First-principles data

r2SCAN+rVV10 run on trigonal AgRh2Ir3Sb4Te8 in #147 finished: ΔEf = -0.4 eV per atom